Formula; Case; Functional; Remark; Result
bare alpha-Al2O3 (0001); "surface Al atom (bonded to 3 O, and to Cl of the adsorbate; 0.2 Å above the adsorbate-free surface's top heavy atom; one of 3 alike) beside reacted SiHCl3 (split into Cl2HSi (on Al and O) and Cl (on Al)), coverage 0.73 per nm²"; PBEsol ΔSCF on r2SCAN+rVV10 geometries; "its lab check passed, but had no case like this; its calibration, in a metal, may not carry over; other products may be lower"; Al 2p3/2 core-level binding energy (CLBE, from the surface's pre-adsorption vacuum level, aligned to one measured peak) 78.81 eV
clean NiAl(110); "surface Al atom (bonded to 6 Ni and 4 Al, and to O of the adsorbate; 0.1 Å above the adsorbate-free surface's top heavy atom; one of 2 alike) beside intact adsorbed SO2, coverage 1.08 per nm²"; r2SCAN ΔSCF on r2SCAN+rVV10 geometries; "its lab check passed, but had no case like this; its calibration, in a metal, may not carry over"; E_B(Al 2p3/2) (E_F = 0, calibrated to one experimental line) 72.81 eV
clean RuAl(110); "surface Al atom (bonded to 6 Ru and 3 Al, and to Cl of the adsorbate; level with the adsorbate-free surface's top heavy atom) beside reacted WOCl4 (split into Cl3OW (on Al and Ru) and Cl (on Al and Ru)), coverage 1.00 per nm²"; PBEsol ΔSCF on r2SCAN+rVV10 geometries; "its lab check passed, but had no case like this; its calibration, in a metal, may not carry over; other products may be lower"; E_B(Al 2p3/2) (E_F = 0, calibrated to one experimental line) 72.24 eV
bare AlN(10-10); "surface Al atom (bonded to 3 N, and to Cl of the adsorbate; level with the adsorbate-free surface's top heavy atom) beside intact adsorbed AlMe2Cl, coverage 1.08 per nm²"; HSE06 ΔSCF on r2SCAN+rVV10 geometries; "its lab check passed, but had no case like this; its calibration, in a metal, may not carry over; at best metastable, as a reacted form is lower"; Al 2p3/2 core-level binding energy (CLBE, from the surface's pre-adsorption vacuum level, aligned to one measured peak) 78.06 eV